First-principles data

EuRuCdH6 (F-43m, No. 216); r2SCAN+U; exchange stiffness 0.15 pJ/m
Ti5CoAs2 (I4/mcm, No. 140); r2SCAN; exchange stiffness 1.3 pJ/m